DFT results

Within PBEsol ΔSCF on r2SCAN+rVV10 geometries, a surface O atom (bonded to 2 Hf, and to Ru of the adsorbate; level with the adsorbate-free surface's top heavy atom) beside intact adsorbed Ru(EtCp)2 on bare monoclinic HfO2(001) (coverage 0.95 per nm²) (remark: its lab check passed, but had no case like this; the surface is metastable, as it has a lower form; partly dissociated, with a bond stretched by over 18%; a bond of the surface opens) is found to have an O 1s binding energy (referenced to the vacuum level of the adsorbate-free surface, calibrated to one measured line) of 535.86 eV and an O 1s binding energy shift relative to the substrate peak of -0.32 eV.

An O atom (in C4H10O2Sb; bonded to C and Sb) of the adsorbed product of the step O-H* + Sb(OEt)3 → O-Sb(OEt)2* + EtOH on (101) surface of α-cristobalite SiO₂ with a single-silanol density of 4.9 nm⁻² (at a coverage of 0.61/nm²) was studied in r2SCAN ΔSCF on r2SCAN+rVV10 geometries (remark: its lab check passed, but had no case like this; the product may have lower forms; less sure, as electrons probably drifted into a level that the hole pulls down), where its O 1s binding energy (referenced to the vacuum level of the adsorbate-free surface, calibrated to one measured line) equals 536.82 eV, its O 1s binding energy shift relative to the substrate peak equals -1.15 eV and its final-state (screening) contribution to the O 1s binding energy shift from the substrate line equals -0.62 eV.